formula & symmetry & system & expt. & method & remark & result \\
\hline
LaIr3Ge2 & P6/mmm & -1.5% uniaxial strain along [1-100] & - & AM05 & - & near-Fermi-level density of states (DOS, window half-width ≈ 0.2 eV) 0.363 states/eV per atom; strain energy per atom 3.634 meV per atom; uniaxial stress (tension positive) -4.409 GPa \\
La2CoNi & R3m & at 6 GPa & - & rev-vdW-DF2 & - & calculated energy gap 0.00 eV \\
rhombohedral ordered In₁.₅Al₀.₅O₃ & R3, rhombohedral & - & - & MACE-MPA-0 (machine-learned potential) & - & c44 71.91 GPa; Poisson's ratio ν_H in the Hill approximation 0.301; polycrystalline P-wave velocity 6.383 km/s; S-wave velocity of the polycrystalline material 3.403 km/s; θ_D from elastic constants 495.8 K \\
NiIn2SnO6 & P-6m2 & - & - & optB88-vdW & - & average volume per atom 13.0 A^3/atom \\
hexagonal FeGe & P6/mmm, hexagonal & AFM, alternating (0001) planes & FeGe (hexagonal, P6/mmm): ordered moment = 1.67 μB (for Fe, 4.2 K) & GGA-PBE & - & near-Fermi-level density of states (DOS, window half-width ≈ 0.4 eV) 0.749 states/eV per atom; maximum local spin moment 1.395 μB \\
tetragonal Ni₃Pd₃FeMn & P4mm, tetragonal & ε_biax = -0.5% in the (001) plane & - & GGA-PBEsol & - & net magnetic moment μ 1.21 Bohr magnetons per atom \\
GeSi7 & Cm & on the lattice of SnSi7 & - & GGA-PBEsol & - & directional harmonic mean hole mass ⟨1/m_h*⟩⁻¹ 0.188 m0 \\
Li3Fe2Si2O8 & Pc & - & - & PBE+U & - & ΔH_f -2.53 eV per atom \\
tetragonal NiLaAsO & P4/nmm, tetragonal & at a pressure of 4 GPa & - & GGA-PBEsol & - & average volume per atom 16.2 A^3/atom \\
GeSb₂Te₄ & - & two-dimensional structure, under an in-plane biaxial strain of +1% & - & HSE06 & doubtful & EA 4.37 eV \\
PdCuAl2 & P-3m1 & on the lattice of AuCuAl2 & - & GGA-PBEsol & without LO-TO splitting & highest optical phonon frequency at Γ 250 cm^-1 \\
trigonal Al₂NP & P3m1, trigonal & - & - & GGA-PBEsol & - & ΔH_f -0.71 eV per atom \\